slab model of the orthorhombic Pca21 ZrO₂ (111) surface (free-standing, 5 cation layers), [001] polar axis, added O coverage of 1 per 46 Å² on each face, bound as peroxide
functional: r2SCAN+rVV10
remark: not checked against measurements; it may have no barrier to the lower form; only metastable
IP − IP_bare (each from the bulk valence band edge and averaged over both faces): -0.04 eV

a free-standing (101) film of 8 cation layers cut from polar orthorhombic (Pca21) Hf0.5Zr0.5O2, polar axis c, Hf and Zr in alternate planes, with 3 × (O replaced by 2 F) on each face per 37 Å² cell
functional: r2SCAN+rVV10
remark: not checked against measurements; the bare film is only metastable; it may have no barrier to the lower form; only metastable
IP − IP_bare (each from the bulk valence band edge and averaged over both faces): 2.91 eV